Cleavage along the (100) plane of tetragonal In [I4/mmm, no. 139] (body-centred tetragonal structure) was studied in r2SCAN (remark: this method missed its lab check; in r2SCAN the structure is unstable, or nearly so, even before it's strained; leaves out plastic flow and lattice trapping), where its Griffith K_Ic for the least tough crack-front direction equals 0.118 MPa m^0.5 and its mode I critical stress intensity factor from the Griffith criterion, maximized over crack-front directions equals 0.164 MPa m^0.5.
Cleavage along the (310) plane of cubic Mo [Im-3m, no. 229] was studied in r2SCAN (remark: this method missed its lab check; r2SCAN probably overstates the clean faces' magnetism; leaves out plastic flow and lattice trapping), where its Griffith K_Ic for the least tough crack-front direction equals 1.54 MPa m^0.5 and its mode I critical stress intensity factor from the Griffith criterion, maximized over crack-front directions equals 1.57 MPa m^0.5.
Within r2SCAN, cleavage along the (112) plane of tetragonal MoSi2 [I4/mmm, no. 139] (crystal structure: C11b) (remark: this method missed its lab check; leaves out plastic flow and lattice trapping) is found to have a Griffith K_Ic for the least tough crack-front direction of 1.51 MPa m^0.5 and a mode I critical stress intensity factor from the Griffith criterion, maximized over crack-front directions of 1.57 MPa m^0.5.
Cleavage along the (100) plane of cubic NiAl [Pm-3m, no. 221] was studied in r2SCAN (remark: this method missed its lab check; r2SCAN probably overstates the clean faces' magnetism; leaves out plastic flow and lattice trapping), where its Griffith K_Ic for the least tough crack-front direction equals 1.03 MPa m^0.5 and its mode I critical stress intensity factor from the Griffith criterion, maximized over crack-front directions equals 1.08 MPa m^0.5.